crystal	symmetry	system	functional	remark	result
CsO2	I4/mmm, tetragonal	v_Cs^{×}, 24-atom simulation cell, -2% equibiaxial strain parallel to (001)	DFT-LDA	-	density of states within about 0.4 eV of the Fermi level 1.459 states/eV per atom
Sr2PbAl3Ge3H3	R3	-	PBE0	-	computed band gap 1.54 eV
GaIn4ScN6	P3m1, trigonal	Ge_In (site 2 of 4), on 1 of 12 sublattice sites	DFT (PBE)	doubtful: it includes the strain energy of another functional's geometry	substitution energy -0.06 eV
InAgSe2	P4/nmm, tetragonal	(100) facet, thickness t = 3.9 Å	DFT (PBEsol)	-	work function 4.37 eV
GeSb2SeTe3	R3m, rhombohedral	-	DFT-LDA	doubtful: the gap is so narrow that the bands may be inverted	hole mass (harmonic mean over directions) 0.077 m_e
Ga3PAs2	P3m1	neutral P-on-Ga antisite (site 2 of 6), 36-atom cell, from the pure elements	DFT (PBEsol)	-	formation energy 2.57 eV
Hf3TiS5Se3	P3m1	Nb substituting for Ti, 1 in 4	PET-OMat-S+D3(BJ) (machine-learned potential)	-	substitution energy 1.02 eV
TiWSi4	F222	-	MACE-MPA-0 (machine-learned potential)	-	bulk modulus 215 GPa